Calculated properties

At the MACE-MPA-0 (machine-learned potential) level, a manganese-for-niobium substitution (site 2 of 2) in NbSe<sub>2</sub> (niobium selenide) (P6<sub>3</sub>/mmc) (1-in-12 replacement) (remark: doubtful: it includes the strain energy of another functional's geometry) shows a substitution energy of 1.50 eV. According to GGA-PBEsol, an aluminum-for-nickel substitution in PdNi<sub>2</sub>Se<sub>2</sub> (palladium nickel selenide) (C2/m) (1-in-16 replacement) has a substitution energy of -0.84 eV. At the r²SCAN+rVV10 level, Ni substituting for Cu (site 2 of 2) in Cu3Zn (I4/mmm) (1 in 24) shows a substitution energy of -0.08 eV. At the HSE06 hybrid DFT level, a molybdenum-for-mercury substitution in alpha-HgS (1-in-12 replacement) (remark: doubtful: it includes the strain energy of another functional's geometry) shows a substitution energy of 1.14 eV. At the PET-OMat-S (machine-learned potential) level, a germanium-for-gallium substitution in Ca<sub>2</sub>IrGaO<sub>6</sub> (calcium iridium gallium oxide) (C2/m) (1-in-4 replacement) shows a substitution energy of 0.23 eV. According to r2SCAN meta-GGA, a substitutional selenium dopant in alpha-Sn (Fd-3m) (1-in-32 replacement) has a substitution energy of 0.68 eV. According to PET-OMat-S (machine-learned potential), a magnesium-for-gallium substitution (next to 3 As and 1 P) in AlGa<sub>2</sub>PAs<sub>2</sub> (C2) (1-in-12 replacement) has a substitution energy of 0.20 eV. According to TM, Ni substituting for Ir in RuIr3 (P63/mmc) (1 in 18) (remark: doubtful: it includes the strain energy of another functional's geometry) has a substitution energy of 0.17 eV. According to r²SCAN+D4+SOC, a bismuth-for-sulfur substitution (site 3 of 3) in enargite-type Cu<sub>3</sub>SbS<sub>4</sub> (1-in-16 replacement) (remark: doubtful: it includes the strain energy of another functional's geometry) has a substitution energy of 1.62 eV. At the HSE06 hybrid DFT level, a bromine-for-oxygen substitution in CuO (copper oxide) (P4<sub>2</sub>/mmc) (1-in-16 replacement) (remark: doubtful: a missing or small moment may come from starting with too little spin, or none) shows a substitution energy of 1.66 eV. According to SOGGA, Br substituting for Se (site 1 of 2) in Li2BaSiSSe3 (Cm) (1 in 12) has a substitution energy of 0.93 eV. According to MACE-MPA-0 (machine-learned potential), an iridium-for-silicon substitution (site 2 of 2) in FeSi<sub>2</sub> (iron silicide) (Cmce) (1-in-16 replacement) has a substitution energy of 1.03 eV. According to PET-OMat-S (machine-learned potential), Mo substituting for Au in delta-AuSn (P63/mmc) (1 in 16) has a substitution energy of 1.75 eV. At the DFT-LDA level, an arsenic-for-selenium substitution (site 2 of 3) in HgZn<sub>2</sub>Se<sub>3</sub> (mercury zinc selenide) (Cc) (1-in-18 replacement) (remark: doubtful: it includes the strain energy of another functional's geometry) shows a substitution energy of 1.64 eV. At the GGA-PBEsol level, an antimony-for-arsenic substitution (site 3 of 5) in Al<sub>2</sub>B<sub>4</sub>PAs<sub>5</sub> (Cm) (1-in-15 replacement) shows a substitution energy of 0.88 eV. According to HSE06 hybrid DFT, a chlorine-for-sulfur substitution in SnSSe (F-43m) (1-in-16 replacement) (remark: doubtful: it includes the strain energy of another functional's geometry) has a substitution energy of -0.31 eV.